Computed values

At the r²SCAN+rVV10 level, the band of the symmetric C-H stretch of CH2 bonded to two C (2 modes per cell) at the reacting site after the step O-H* + SiMe3(NC4H8) → O-SiMe2(NC4H8)* + CH4 on α-cristobalite SiO2(101) with 4.9 single silanols per nm² (1.6 nm² cell) (remark: such values missed their lab check in r2SCAN+rVV10; the product may have lower forms) shows a min. harmonic freq. in the band of 3049 1/cm, a highest harmonic frequency in the band of 3058 1/cm, a harmonic wavenumber ν̃ probed by a surface-normal electric field of 3049 1/cm and a ν̃_harm for in-plane polarised light of 3056 1/cm.